DFT results

Task: estimate the ωB97X-D3(BJ) result for the association complex formed by Ti(CH3)Cl3 and BH3 in the gas phase before they exchange ligands to yield TiH(CH3)Cl2 and BH2Cl (singlet).
Answer: C–B Mayer BO (additional inter-reactant bond) 0.94 and Σq_Hirshfeld (atoms of reactant 1) 0.10 e